- Zn2Mg2S3Te (space group Amm2, No. 38), at 1 gigapascals: DD-r2SCANH theoretical smallest direct gap 2.679 eV
- LuScB2O6 (space group R-3), -1% uniaxial strain along [0001]: WC theoretical VBM–CBM gap 4.43 eV
- Zn4SnSe5 (space group Imm2, No. 44): r2SCAN meta-GGA enthalpy of formation -0.67 eV atom⁻¹
- Al4GaAs5 (space group I-4m2, No. 119), using the GaAl4P5 cell parameters: HSE06 hybrid DFT theoretical VBM–CBM gap 1.87 eV
- ZnMg2C3N6 (space group C2/m, No. 12), at 16 gigapascals: HSE06 hybrid DFT cell volume per atom 9.4 Å^3/atom
- Cu3Au-type Pt3Hf: DFT-LDA (remark: without LO-TO splitting) highest-frequency Γ mode without LO–TO splitting 173 cm^-1
- Ba2PbSnSe3S (space group Pm), +2% uniaxial strain along [001]: PET-OMat-S (machine-learned potential) strain energy per atom 0.977 meV/atom, uniaxial tensile stress (negative in compression) 0.444 GPa
- V3Mn (space group Cmmm): AM05 density of states N(E) averaged over approximately E_F ± 0.2 eV 0.940 states/eV per atom, Fermi velocity averaged over the Fermi surface 3.801 10⁵ m/s
- Ga2In2PSb3 (space group P3m1, No. 156): GGA-PBEsol frequency of the lowest Γ-point optical mode (negative values denote imaginary frequencies) 26.10 cm^-1
- zirconium(IV) selenide (ZrSe2) (space group I-42d, No. 122): r2SCAN meta-GGA frequency of the lowest Γ-point optical mode (negative values denote imaginary frequencies) 48.71 cm^-1, ⟨ε_∞⟩ 5.733, static refractive index n(0) averaged over directions 2.394, n_e − n_o 0.136
- Zr2MgC (space group R3m, No. 160): r2SCAN meta-GGA cell volume per atom 19.1 Å^3/atom
- AgPtW (space group P4/nmm, No. 129): r2SCAN meta-GGA cell volume per atom 16.0 Å^3/atom